DFT results

At the LAK on r²SCAN geometries level, a Zn atom (neighbours O at 2.00, 2.02, 2.03 and 2.07 Å; H at 1.69 Å; nearest metal In at 3.03 Å; 1.69 Å from the defect) at interstitial H (charge 0; as H on metal; nearest metals Zn at 1.7 Å, Zn at 1.8 Å, Zn at 2.9 Å, In at 3.1 Å and Zn at 3.2 Å) in In-Zn-O in the amorphous phase (In:Zn at. ratio 1:2) (remark: a learned potential made the glass; this form is never the stable one in HSE06) shows a net s spin on the atom (in its PAW sphere) of -0.009 electrons, a net p spin on the atom (in its PAW sphere) of 0.006 electrons and a net d spin on the atom (in its PAW sphere) of 0.090 electrons.
According to HSE06 on r²SCAN geometries, an O atom (neighbours In at 2.29 Å (which has 6 O), Zn at 2.29 Å (4 O), In at 2.29 Å (5 O), In at 2.32 Å (5 O), In at 2.34 Å (6 O); 2.82 Å from the defect) at an O vacancy (charge +1; the missing O was bonded to 2 In and 1 Ga; nearest metals In at 2.0 Å, Ga at 2.0 Å, In at 2.1 Å, Ga at 3.3 Å and Zn at 3.5 Å) in a-InGaZnO₄ (cooling rate 3 K/ps) (remark: a learned potential made the glass; it may ionize in a larger cell; this form is never the stable one in HSE06) has a net s spin on the atom (in its PAW sphere) of 0.012 electrons and a net p spin on the atom (in its PAW sphere) of 0.081 electrons.
At the LAK on r²SCAN geometries level, an H atom (neighbours Ga at 1.83 Å (which has 4 O); nearest O at 2.64 and 2.74 Å; H at 0.908 Å) at an O vacancy holding two H (charge +1; as H2; the missing O was bonded to 1 In and 2 Ga; nearest metals Ga at 2.1 Å, In at 2.5 Å, Ga at 2.6 Å, Ga at 2.9 Å and Ga at 3.4 Å) in non-crystalline In–Ga–Zn oxide with [In]:[Ga]:[Zn] = 1:4:1 (remark: a learned potential made the glass; this form is never the stable one in HSE06) shows a net s spin on the atom (in its PAW sphere) of 0.031 electrons.
According to HSE06 on r²SCAN geometries, an O atom (neighbours In at 2.15 Å (which has 5 O), In at 2.18 Å (5 O), In at 2.21 Å (6 O), In at 2.22 Å (5 O); 2.6 Å from the defect) at an O vacancy (charge +1; the missing O was bonded to 3 In and 1 Zn; nearest metals In at 2.0 Å, Zn at 2.1 Å, In at 2.3 Å, In at 2.3 Å and In at 3.7 Å) in non-crystalline In–Ga–Zn oxide with [In]:[Ga]:[Zn] = 2:1:1 (remark: a learned potential made the glass; it may ionize in a larger cell; this form is never the stable one in HSE06) has a net s spin on the atom (in its PAW sphere) of 0.010 electrons and a net p spin on the atom (in its PAW sphere) of 0.026 electrons.